First-principles data

* a-WO3 vs. a-SiO2 substrate pair (the former modeling W native oxide with 4.1 OH/nm², the latter with 4.1 OH/nm²), initial uptake of tetraisopropoxohafnium with no inhibitor, p_precursor = 10 Pa: transition-state theory on ωB97M-V//r2SCAN+rVV10 (no better than guessing on published processes) (remark: r2SCAN+rVV10 missed its lab check on sticking probabilities; first steps on ideal surfaces, not a film's selectivity; one patch of a glass that a learned potential made; the slab has a lower form; this approach missed its lab check on selectivity; uptake on oxidised W may be too high) log10 of the uptake rate on oxidised W over that on SiO2 at 150 °C 0.0, log10 of the uptake rate on oxidised W over that on SiO2 at 250 °C 0.0, log10 of the uptake rate on oxidised W over that on SiO2 at 350 °C 0.0